Computed values

crystal  symmetry  theory  result
antiperovskite Lu3InN(100) surface  -  DFT (r2SCAN)  surface energy 1.3 J/m²
Sc3As2Se  Immm  DFT (r2SCAN)  elongation of the equilibrium shape 1; flatness of the equilibrium shape 1.015; mean surface energy of the equilibrium shape 0.68 J/m²; formation energy of a 5 nm particle -1.596 eV per atom; sphericity of the equilibrium shape 0.81